Calculated properties

Compound; Space group; Case; Method; Remark; Result
silver orthovanadate; Pnma; -; DFT-HSE06; -; net magnetization 0.00 μB/atom
tellurium dioxide(111) slab; P21/c; -; r2SCAN+D4; perhaps lowered by a distortion; γ_surf 0.48 J/m²
CuZn2O3; P42/mmc; -; PET-OMat, harmonic, on a structure that the potential relaxed and DFT didn't; -; "lowest Γ-point optical phonon frequency from a machine-learned potential (negative if imaginary) 37 1/cm; ML-potential frequency of the top Gamma-point phonon excluding the LO shift 554 1/cm; MLIP-predicted frequency of the softest cell-doubling mode (negative for an unstable mode) 16 1/cm; frequency of the most unstable phonon mode with a machine-learned interatomic potential (negative, or 0 if all modes are stable) 0 1/cm; maximum phonon frequency (machine-learning potential) 554 1/cm; average vibrational frequency calculated with a machine-learned force field 295 1/cm"
wurtzite magnesium telluride; -; -; r2SCAN+rVV10; -; "shear modulus G 13 GPa; E 34 GPa"
CdBr3Cl2; P-1; (-111) surface; r2SCAN+rVV10; -; γ_surf 0.25 J/m²
La3Ni4; Cmcm; -; DFT-r2SCAN; -; formation enthalpy -0.27 eV per atom
TiVRuAl; F-43m; -; DFT-r2SCAN; -; formation enthalpy -0.56 eV per atom
Li3Be2(PO4)F4; R3; -; DFT-r2SCAN; -; "density 2.45 g/cm^3; decomposition energy (negative if stable) -4 meV/atom; cohesive energy (E_coh) 5.21 eV per atom"